CH₃I* dissociation to CH₃* + I* at the (321) surface of molybdenum | harmonic transition-state theory on optB88-vdW//rev-vdW-DF2 (remark: the same calculation in rev-vdW-DF2 missed its lab check on barriers) | 200 °C forward rate constant, log10(k/s⁻¹): 12.0 | 300 °C forward rate constant, log10(k/s⁻¹): 12.1 | 400 °C forward rate constant, log10(k/s⁻¹): 12.1 | log10(k_rev/s⁻¹) at 300 °C, per site at unit coverages: -8.3 | common logarithm of the reaction probability per molecule striking the surface from the gas at 300 °C: 0.0
the asymmetric 44.4° grain boundary (1 -11 5)/(-1 -1 1) (Σ21) in fluorite PtAl2 | r2SCAN + Landauer transport (remark: this method missed its lab check on pure metals' clean boundaries) | AR: 0.999 fΩ m² | mean reflection coefficient for electrons arriving from the (1 1̄1 5) grain: 47.7 % | mean reflection coefficient for electrons arriving from the (1̄ 1̄ 1) grain: 48.3 % | Landauer conductance divided by cross-sectional area: 0.4805 ×10¹⁵ S/m²